Calculated properties

Formula & System & Method & Remark & Result \\
\hline
α-cristobalite SiO$_{2}$(101) with a single-silanol density of 4.9 × 10^14 cm⁻² & etch step (*NH)(*O)2SiF + H2O(g) → (*O)2SiF(OH) + *NH2 (H2O breaking the Si-N back bond; NH in place of one of the site's O neighbours), surface unit cell of 1.63 nm² & HSE06-D3(BJ)//r2SCAN+rVV10 & not checked against measurements & reactant adsorption energy before reaction (negative means binding) -0.60 eV; product energy relative to the isolated reactants, at the most favourable site found 0.00 eV \\
H-terminated Si(100)-(2×1) (one H per dimer atom) & etch step (*Si)2(*SiH)SiH + HCl(g) → (*Si)(*SiH)SiHCl + *SiH (HCl breaking the Si-Si back bond; doped with As; As in place of a subsurface Si, two bonds from the site), 1.18 nm² supercell & rev-vdW-DF2//r2SCAN+rVV10 & not checked against measurements; a state is metallic, and so sensitive to the k-mesh & E$_{ads}$ of the reactant (negative if bound) -0.18 eV; relative energy of the product at the best site found (separated reactants as zero) -0.16 eV \\